Calculated properties

With QSGW, we obtain for AgBrCuI [P3m1, No. 156] a calculated band gap of 3.00 eV.

With rev-vdW-DF2, we obtain for Al₂Ga₂SSe₅ [Cm, No. 8] (remark: doubtful) a hole effective mass mh* harmonically averaged over directions of 0.444 m₀.

Calculations on antiferrodistortive strontium titanate (biaxial ε∥ = -1%, (001) plane) with GGA-PBEsol yield a (001) out-of-plane strain of 0.727 %.

Calculations on AlMnNi2C [P4/mmm] with PBEsol+SOC yield a net magnetization of 0.04 μB/atom.